Simulation summary

r²SCAN molecular dynamics gives the recoil ejection of SiBr3 from the surface of clean Si(100)-p(2×2) buckled-dimer surface after addition of 13.5 Br atoms per nm² (1.18 nm² cell, 0 K, initial velocity along the outward normal given to the whole SiBr₃ unit, which is anchored by 1 Si-Si bond and whose Si sits 2.04 Å below the top atom) (remark: not checked against measurements) an outward kinetic energy left to the Si2Br5 once it has escaped (estimated after a recoil of 2.562 eV) of 0.11 eV, an outward kinetic energy left to the Si2Br5 once it has escaped (estimated after a recoil of 3.308 eV) of 0.73 eV and an outward kinetic energy left to the Si2Br5 once it has escaped (estimated after a recoil of 3.74 eV) of 0.69 eV.